First-principles data

Q: What does r2SCAN+rVV10 give for PbPoTe (Fmmm)?
A: The shear modulus G is 15 GPa and the Young's modulus is 40 GPa.

Q: What does r2SCAN+rVV10 give for ScBr3 (R-3c)?
A: The shear modulus G is 22 GPa and the Young's modulus is 53 GPa.

Q: What does r2SCAN+rVV10 give for Sr3SnTe4 (R-3m)?
A: The shear modulus G is 24 GPa and the Young's modulus is 59 GPa.

Task: estimate the r2SCAN+rVV10 result for CaLa₃Te₄ (Pm3̄m).
Answer: shear modulus G 28 GPa and Young's modulus 73 GPa

Q: What does r2SCAN give for Ca₃Mg₆SnGeSi₃ (P4mm)?
A: The shear modulus G is 37 GPa and the Young's modulus is 90 GPa.

Task: estimate the r2SCAN result for Al₃CrS₆ (R3).
Answer: shear modulus G 52 GPa and Young's modulus 127 GPa

Q: What does r2SCAN give for RuGaAl (P4/nmm)?
A: The shear modulus G is 124 GPa and the Young's modulus is 304 GPa.

Q: What does r2SCAN give for Pd₃Zn₂ (Cmmm)?
A: The shear modulus G is 40 GPa and the Young's modulus is 112 GPa.

Task: estimate the r2SCAN+U result for MgMnO₂ (R3̄m).
Answer: shear modulus G 94 GPa and Young's modulus 236 GPa

Q: What does r2SCAN give for PtZrO₄ (Cmmm)?
A: The shear modulus G is 87 GPa and the Young's modulus is 233 GPa.

Q: What does r2SCAN+rVV10 give for ScGe2SbTe6 (R3)?
A: The shear modulus G is 16 GPa and the Young's modulus is 39 GPa.

Task: estimate the r2SCAN result for LuBi₃O₆ (Pc).
Answer: shear modulus G 44 GPa and Young's modulus 112 GPa

Task: estimate the r2SCAN result for BaRh₂Sb₂ (I4/mmm).
Answer: shear modulus G 25 GPa and Young's modulus 67 GPa

Q: What does r2SCAN give for Ca₄NiO₅ (C2/m)?
A: The shear modulus G is 78 GPa and the Young's modulus is 195 GPa.

Q: What does r2SCAN give for CaPtAuRhO6 (P2/m)?
A: The shear modulus G is 64 GPa and the Young's modulus is 172 GPa.

Q: What does PBEsol give for LaCuSi₃ (I4mm)?
A: The shear modulus G is 49 GPa and the Young's modulus is 127 GPa.